* TaNbC2 (space group P-6m2), neutral N interstitial, 32-atom cell: GAM DOS within ~0.4 eV of EF 0.347 states/eV per atom